First-principles data

PBE gives kotulskite (PdTe) [P63/mmc] (at 2 GPa) a near-Fermi-level density of states (DOS, window half-width ≈ 0.2 eV) of 0.486 states/eV per atom and an average Fermi velocity of 5.878 10⁵ m/s.